DFT results

With PBE, we obtain for NiAs-type zirconium monotelluride (#194) an energy of formation of -0.87 eV/atom. With LDA, we obtain for Ni2Si (P-62m) (remark: doubtful: it includes the strain energy of another functional's geometry) an energy of formation of -0.62 eV/atom. When Ni2Si (δ, orthorhombic, Pnma) is measured, the formation enthalpy is -33.6 kcal/mol. Calculations on LiAgTa2Te6 (C2/m) with revPBE (remark: doubtful: it includes the strain energy of another functional's geometry) yield an energy of formation of -0.32 eV/atom. Calculations on S3 Se5 Sn8 (#8) with MACE-MPA-0 (machine-learned potential) (remark: doubtful: it includes the strain energy of another functional's geometry) yield an energy of formation of -0.44 eV/atom. With rVV10, we obtain for Ge2ScGaTe5 (P3m1) an energy of formation of -0.41 eV/atom. With PET-OMAD-S (machine-learned potential), we obtain for Ge5 Si1 Sn2 (#6) an energy of formation of 0.06 eV/atom. With PET-MAD-S 1.6 (machine-learned potential), we obtain for Al4As3P (P-43m) an energy of formation of -0.64 eV/atom. With SevenNet-0 (machine-learned potential), we obtain for Mo3 Re1 S4 Te4 (#6) (remark: doubtful: it includes the strain energy of another functional's geometry) an energy of formation of -0.48 eV/atom. With LDA, we obtain for a sheet of Hf4Se5S3 an energy of formation of -1.44 eV/atom. Calculations on Ba2 O6 Sn1 Ti1 (#99) with r²SCAN (remark: doubtful: it includes the strain energy of another functional's geometry) yield an energy of formation of -2.94 eV/atom. With PET-OMat-S (machine-learned potential), we obtain for Cd5 S3 Se1 Te1 (#160) an energy of formation of -0.58 eV/atom. Calculations on zircon-type lanthanum orthovanadate with LDA yield an energy of formation of -3.28 eV/atom.